## Mo4Cr5 in I4/mmm
SevenNet-0 (machine-learned potential) results
shear modulus (Hill average): 25.65 GPa
Young's modulus (Hill average): 74.28 GPa
elastic constant C11: 300.3 GPa
elastic constant C12: 203.4 GPa
elastic constant C13: 207.3 GPa
elastic constant C33: 295.3 GPa

## Ga6PSb5 in C2
PET-OMat-S (machine-learned potential) results
shear modulus (Hill average): 30.22 GPa
Young's modulus (Hill average): 74.80 GPa
highest zone-centre vibration of the computed cell: 310.5 cm⁻¹
Poisson's ratio (Hill average): 0.238
Vickers hardness (empirical estimate): 4.563 GPa
longitudinal speed of sound in a polycrystal: 4.119 km/s

## Co3IrSb4P4 in P1
PET-OMat-S+D3(BJ) (machine-learned potential) results
shear modulus (Hill average): 89.44 GPa
Young's modulus (Hill average): 222.2 GPa
highest zone-centre vibration of the computed cell: 454.4 cm⁻¹
energy of mixing from IrSbP and CoSbP in the P21/c structure: 17.57 meV/atom
Poisson's ratio (Hill average): 0.242
longitudinal speed of sound in a polycrystal: 5.669 km/s

## Pb5CdSe6 in C2/m
MACE-MPA-0 (machine-learned potential) results
shear modulus (Hill average): 19.45 GPa
Young's modulus (Hill average): 50.70 GPa
Poisson's ratio (Hill average): 0.303
longitudinal speed of sound in a polycrystal: 2.987 km/s
transverse speed of sound in a polycrystal: 1.587 km/s
elastic Debye temperature: 171.7 K

## HfNb2IrO8 in Cmmm
MACE-MPA-0 (machine-learned potential) results
shear modulus (Hill average): 78.80 GPa
Young's modulus (Hill average): 212.6 GPa
Poisson's ratio (Hill average): 0.349
longitudinal speed of sound in a polycrystal: 6.585 km/s
transverse speed of sound in a polycrystal: 3.173 km/s
elastic Debye temperature: 462.5 K

## In2S2Se in R-3m
rVV10 results
shear modulus (Hill average): 22.22 GPa
Young's modulus (Hill average): 56.61 GPa
elastic constant C11: 105.7 GPa
elastic constant C12: 38.62 GPa
elastic constant C13: 21.59 GPa
elastic constant C33: 43.67 GPa

## BaCoF6 in R-3m
MACE-MPA-0 (machine-learned potential) results
shear modulus (Hill average): 16.63 GPa
Young's modulus (Hill average): 43.96 GPa
elastic constant C11: 55.47 GPa
elastic constant C12: 32.55 GPa
elastic constant C13: 25.50 GPa
elastic constant C33: 99.48 GPa

## Cd4Hg2SeSTe4 in C222
Stillinger-Weber (force field) results
shear modulus (Hill average): 21.11 GPa
Young's modulus (Hill average): 55.02 GPa
highest zone-centre vibration of the computed cell: 337.8 cm⁻¹
energy of mixing from Cd2HgSTe2 and Cd2HgSeTe2 in the I-4m2 structure: -0.506 meV/atom
Poisson's ratio (Hill average): 0.303
longitudinal speed of sound in a polycrystal: 3.381 km/s